PET-MAD-S 1.6 (machine-learned potential) gives rhombohedral VPd2Au (space group R-3m) a shear modulus (Hill average) of 40.17 GPa, a Young's modulus (Hill average) of 110.8 GPa, an elastic constant C11 of 212.0 GPa, an elastic constant C12 of 139.1 GPa, an elastic constant C13 of 108.8 GPa and an elastic constant C33 of 233.1 GPa.

r2SCAN gives Ru2Al3Ga (space group C2) a shear modulus (Hill average) of 112.2 GPa, a Young's modulus (Hill average) of 280.1 GPa, a Poisson's ratio (Hill average) of 0.248, a longitudinal speed of sound in a polycrystal of 6.869 km/s and a transverse speed of sound in a polycrystal of 3.977 km/s.

SevenNet-0+D3(BJ) (machine-learned potential) predicts that CAsF5N2OSe2 (space group P21/c) has a shear modulus (Hill average) of 8.34 GPa, a Young's modulus (Hill average) of 21.17 GPa and a Poisson's ratio (Hill average) of 0.269.

PET-OMat-S (machine-learned potential) predicts that orthorhombic Zr3Pt2NiSi3 (space group Imm2) has a shear modulus (Hill average) of 73.34 GPa, a Young's modulus (Hill average) of 189.5 GPa, a Poisson's ratio (Hill average) of 0.292, a longitudinal speed of sound in a polycrystal of 5.524 km/s, a transverse speed of sound in a polycrystal of 2.996 km/s and an elastic Debye temperature of 378.2 K.